## Ir(111) with one fcc-bound O atom per four top-layer Ir atoms (2×2 periodicity), Si atom (in Cl2Si; bonded to 2 Cl, and to O and Ir of the surface) of reacted SiHCl3 (split into Cl2Si (on Ir and O), H (on O) and Cl (on Ir)), at a coverage of 0.98/nm²
PBEsol ΔSCF on r²SCAN+rVV10 geometries results
remark: its lab check passed, but had no case like this; other products may be lower
Si 2p3/2 BE (vs. EF, one-point calibration to experiment): 101.35 eV

## (110) surface of molybdenum with a 2×1 superstructure of oxygen in threefold hollows at half-monolayer coverage, F atom (bonded to W; one of 4 alike) of intact adsorbed WF6, at a coverage of 0.89/nm²
PBEsol ΔSCF on r²SCAN+rVV10 geometries results
remark: not checked against measurements
F 1s BE shift (after adding the work function of the surface without adsorbates, reference: F attached to W in WF6 vapor): -3.81 eV